Formula, Symmetry, Method, E_f [eV per atom], experiment
sodium orthovanadate (Na3VO4), I-42m, r2SCAN+U, -2.27, Na3VO4 (phase not stated): formation enthalpy = -1763.5 kJ/mol (298 K)
BaAuC8, Pmmm, r2SCAN+rVV10, -0.12, -
Ga2CuCo, P4/mmm, r2SCAN, -0.09, -
AuPt7Cu6Ca2O24, P-1, r2SCAN+U, -0.96, -
Cu5Ge2, R-3m, r2SCAN, 0.11, -
Zr8Sc2O19, P-4m2, r2SCAN+rVV10, -3.75, -
ordered In0.5Al0.5O, Pna2_1, HSE06, -2.10, -
Rh3OsW2, Pmn2_1, r2SCAN, -0.17, -